gas-phase reaction Re(CF3)(CO)5 → Re(CO)5 + CF3; a collision-limit estimate on ωB97M-V//PBE0-D3(BJ) (remark: not checked against measurements); log₁₀ of the upper-bound high-pressure-limit rate coefficient in s⁻¹ at 200 °C -14.0; log₁₀ of the upper-bound high-pressure-limit rate coefficient in s⁻¹ at 300 °C -8.3; log₁₀ of the upper-bound high-pressure-limit rate coefficient in s⁻¹ at 400 °C -4.3
the gas-phase reaction Sb(iBu)Cl2 → SbCl2 + iBu; a collision-limit estimate on ωB97M-V//PBE0-D3(BJ) (remark: not checked against measurements); log₁₀ of the upper-bound high-pressure-limit rate coefficient in s⁻¹ at 200 °C -6.6; log₁₀ of the upper-bound high-pressure-limit rate coefficient in s⁻¹ at 300 °C -1.9; log₁₀ of the upper-bound high-pressure-limit rate coefficient in s⁻¹ at 400 °C 1.3
gas-phase reaction Ga(acac)3 → Ga(acac)2 + acac, acac: acetylacetonato; a collision-limit estimate on r²SCAN-D4//PBE0-D3(BJ) (remark: not checked against measurements; the program warned about an electronic state); log₁₀ of the upper-bound high-pressure-limit rate coefficient in s⁻¹ at 200 °C -20.1; log₁₀ of the upper-bound high-pressure-limit rate coefficient in s⁻¹ at 300 °C -12.9; log₁₀ of the upper-bound high-pressure-limit rate coefficient in s⁻¹ at 400 °C -7.8
gas-phase reaction MoF5(hmds) → MoF5 + hmds, hmds: bis(trimethylsilyl)amido; a collision-limit estimate on ωB97M(2)//PBE0-D3(BJ) (remark: not checked against measurements); log₁₀ of the upper-bound high-pressure-limit rate coefficient in s⁻¹ at 200 °C -6.8; log₁₀ of the upper-bound high-pressure-limit rate coefficient in s⁻¹ at 300 °C -1.8; log₁₀ of the upper-bound high-pressure-limit rate coefficient in s⁻¹ at 400 °C 1.7
gas-phase reaction CuH → Cu + H; a collision-limit estimate on PBE0-D3(BJ) (remark: not checked against measurements); log₁₀ of the upper-bound high-pressure-limit rate coefficient in s⁻¹ at 200 °C -12.9; log₁₀ of the upper-bound high-pressure-limit rate coefficient in s⁻¹ at 300 °C -8.0; log₁₀ of the upper-bound high-pressure-limit rate coefficient in s⁻¹ at 400 °C -4.5
the gas-phase reaction SbMe2F → SbMe2 + F; a collision-limit estimate on CCSD(T)//PBE0-D3(BJ) (remark: not checked against measurements); log₁₀ of the upper-bound high-pressure-limit rate coefficient in s⁻¹ at 200 °C -33.0; log₁₀ of the upper-bound high-pressure-limit rate coefficient in s⁻¹ at 300 °C -24.3; log₁₀ of the upper-bound high-pressure-limit rate coefficient in s⁻¹ at 400 °C -18.2
gas-phase reaction Mo(OH)6 → Mo(OH)5 + OH; a collision-limit estimate on CCSD(T)//PBE0-D3(BJ) (remark: not checked against measurements); log₁₀ of the upper-bound high-pressure-limit rate coefficient in s⁻¹ at 200 °C -4.3; log₁₀ of the upper-bound high-pressure-limit rate coefficient in s⁻¹ at 300 °C -0.2; log₁₀ of the upper-bound high-pressure-limit rate coefficient in s⁻¹ at 400 °C 2.7
gas-phase reaction CuCl(PF3) → CuCl + PF3; a collision-limit estimate on ωB97M(2)//PBE0-D3(BJ) (remark: not checked against measurements); log₁₀ of the upper-bound high-pressure-limit rate coefficient in s⁻¹ at 200 °C -1.6; log₁₀ of the upper-bound high-pressure-limit rate coefficient in s⁻¹ at 300 °C 1.8; log₁₀ of the upper-bound high-pressure-limit rate coefficient in s⁻¹ at 400 °C 4.2
the gas-phase reaction Os(CO)4 → Os(CO)3 + CO; a collision-limit estimate on ωB97M-V//PBE0-D3(BJ) (remark: not checked against measurements); log₁₀ of the upper-bound high-pressure-limit rate coefficient in s⁻¹ at 200 °C -2.3; log₁₀ of the upper-bound high-pressure-limit rate coefficient in s⁻¹ at 300 °C 1.4; log₁₀ of the upper-bound high-pressure-limit rate coefficient in s⁻¹ at 400 °C 3.9
the gas-phase reaction BiEt3 → BiEt2 + Et; a collision-limit estimate on ωB97M-V//PBE0-D3(BJ) (remark: not checked against measurements); log₁₀ of the upper-bound high-pressure-limit rate coefficient in s⁻¹ at 200 °C -1.7; log₁₀ of the upper-bound high-pressure-limit rate coefficient in s⁻¹ at 300 °C 2.1; log₁₀ of the upper-bound high-pressure-limit rate coefficient in s⁻¹ at 400 °C 4.8
the gas-phase reaction MgClI → MgCl + I; a collision-limit estimate on CCSD(T)//PBE0-D3(BJ) (remark: not checked against measurements); log₁₀ of the upper-bound high-pressure-limit rate coefficient in s⁻¹ at 200 °C -19.8; log₁₀ of the upper-bound high-pressure-limit rate coefficient in s⁻¹ at 300 °C -13.5; log₁₀ of the upper-bound high-pressure-limit rate coefficient in s⁻¹ at 400 °C -9.1
the gas-phase reaction [Ga(OSiMe3)3]2 → 2 Ga(OSiMe3)3; a collision-limit estimate on ωB97M(2)//PBE0-D3(BJ) (remark: not checked against measurements); log₁₀ of the upper-bound high-pressure-limit rate coefficient in s⁻¹ at 200 °C -3.9; log₁₀ of the upper-bound high-pressure-limit rate coefficient in s⁻¹ at 300 °C 0.6; log₁₀ of the upper-bound high-pressure-limit rate coefficient in s⁻¹ at 400 °C 3.8
the gas-phase reaction LaCl3(NCMe) → LaCl3 + MeCN, NCMe: acetonitrile; a collision-limit estimate on ωB97M-V//PBE0-D3(BJ) (remark: not checked against measurements); log₁₀ of the upper-bound high-pressure-limit rate coefficient in s⁻¹ at 200 °C 4.9; log₁₀ of the upper-bound high-pressure-limit rate coefficient in s⁻¹ at 300 °C 7.0; log₁₀ of the upper-bound high-pressure-limit rate coefficient in s⁻¹ at 400 °C 8.5
gas-phase reaction PCl3 → PCl2 + Cl; a collision-limit estimate on CCSD(T)//PBE0-D3(BJ) (remark: not checked against measurements); log₁₀ of the upper-bound high-pressure-limit rate coefficient in s⁻¹ at 200 °C -17.1; log₁₀ of the upper-bound high-pressure-limit rate coefficient in s⁻¹ at 300 °C -11.1; log₁₀ of the upper-bound high-pressure-limit rate coefficient in s⁻¹ at 400 °C -7.0
gas-phase reaction [MoCl4]2 → 2 MoCl4; a collision-limit estimate on r²SCAN-D4//PBE0-D3(BJ) (remark: not checked against measurements; a ground state's spin is unsure; at the collision or kT/h limit); log₁₀ of the upper-bound high-pressure-limit rate coefficient in s⁻¹ at 200 °C 13.0; log₁₀ of the upper-bound high-pressure-limit rate coefficient in s⁻¹ at 300 °C 13.1
gas-phase reaction Ag(Me-amd) → Ag + Me-amd, Me-amd: N,N'-dimethylacetamidinato; a collision-limit estimate on r²SCAN-D4//PBE0-D3(BJ) (remark: not checked against measurements); log₁₀ of the upper-bound high-pressure-limit rate coefficient in s⁻¹ at 200 °C -3.0; log₁₀ of the upper-bound high-pressure-limit rate coefficient in s⁻¹ at 300 °C 0.4; log₁₀ of the upper-bound high-pressure-limit rate coefficient in s⁻¹ at 400 °C 2.7
gas-phase reaction Zr(NMe2)2(OH)2 → Zr(NMe2)2(OH) + OH; a collision-limit estimate on r²SCAN-D4//PBE0-D3(BJ) (remark: not checked against measurements); log₁₀ of the upper-bound high-pressure-limit rate coefficient in s⁻¹ at 200 °C -38.6; log₁₀ of the upper-bound high-pressure-limit rate coefficient in s⁻¹ at 300 °C -28.9; log₁₀ of the upper-bound high-pressure-limit rate coefficient in s⁻¹ at 400 °C -22.1
gas-phase reaction WO(OiPr)4 → WO(OiPr)3 + OiPr; a collision-limit estimate on r²SCAN-D4//PBE0-D3(BJ) (remark: not checked against measurements); log₁₀ of the upper-bound high-pressure-limit rate coefficient in s⁻¹ at 200 °C -20.4; log₁₀ of the upper-bound high-pressure-limit rate coefficient in s⁻¹ at 300 °C -13.2; log₁₀ of the upper-bound high-pressure-limit rate coefficient in s⁻¹ at 400 °C -8.1
gas-phase reaction GeCl3(OtBu) → GeCl3 + OtBu; a collision-limit estimate on ωB97M-V//PBE0-D3(BJ) (remark: not checked against measurements); log₁₀ of the upper-bound high-pressure-limit rate coefficient in s⁻¹ at 200 °C -19.6; log₁₀ of the upper-bound high-pressure-limit rate coefficient in s⁻¹ at 300 °C -12.7; log₁₀ of the upper-bound high-pressure-limit rate coefficient in s⁻¹ at 400 °C -7.9
the gas-phase reaction Cr(CO)5(NH3) → Cr(CO)5 + NH3; a collision-limit estimate on PBE0-D3(BJ) (remark: not checked against measurements); log₁₀ of the upper-bound high-pressure-limit rate coefficient in s⁻¹ at 200 °C 4.4; log₁₀ of the upper-bound high-pressure-limit rate coefficient in s⁻¹ at 300 °C 6.8; log₁₀ of the upper-bound high-pressure-limit rate coefficient in s⁻¹ at 400 °C 8.4
gas-phase reaction SnCl2(OiPr)2 → SnCl2(OiPr) + OiPr; a collision-limit estimate on ωB97M(2)//PBE0-D3(BJ) (remark: not checked against measurements); log₁₀ of the upper-bound high-pressure-limit rate coefficient in s⁻¹ at 200 °C -14.8; log₁₀ of the upper-bound high-pressure-limit rate coefficient in s⁻¹ at 300 °C -8.6; log₁₀ of the upper-bound high-pressure-limit rate coefficient in s⁻¹ at 400 °C -4.2
gas-phase reaction MoOF3 → MoOF2 + F; a collision-limit estimate on PBE0-D3(BJ) (remark: not checked against measurements); log₁₀ of the upper-bound high-pressure-limit rate coefficient in s⁻¹ at 200 °C -32.3; log₁₀ of the upper-bound high-pressure-limit rate coefficient in s⁻¹ at 300 °C -23.8; log₁₀ of the upper-bound high-pressure-limit rate coefficient in s⁻¹ at 400 °C -17.7
gas-phase reaction In(SiMe3)3 → In(SiMe3)2 + SiMe3; a collision-limit estimate on ωB97M-V//PBE0-D3(BJ) (remark: not checked against measurements); log₁₀ of the upper-bound high-pressure-limit rate coefficient in s⁻¹ at 200 °C -9.1; log₁₀ of the upper-bound high-pressure-limit rate coefficient in s⁻¹ at 300 °C -4.1; log₁₀ of the upper-bound high-pressure-limit rate coefficient in s⁻¹ at 400 °C -0.6
the gas-phase reaction SiHMe(OEt)2 → SiHMe(OEt) + OEt; a collision-limit estimate on r²SCAN-D4//PBE0-D3(BJ) (remark: not checked against measurements); log₁₀ of the upper-bound high-pressure-limit rate coefficient in s⁻¹ at 200 °C -30.5; log₁₀ of the upper-bound high-pressure-limit rate coefficient in s⁻¹ at 300 °C -21.6; log₁₀ of the upper-bound high-pressure-limit rate coefficient in s⁻¹ at 400 °C -15.3